Q: What does r2SCAN give for tetragonal Tl$_{2}$TeCl$_{4}$Br$_{2}$ in I4/mmm?
A: The conduction-band effective mass is 0.51 m0.

Q: What does PBEsol give for triclinic Mg$_{2}$CoAs$_{2}$O$_{8}$ in P-1 (remark: doubtful)?
A: The conduction-band effective mass is 5.58 m0.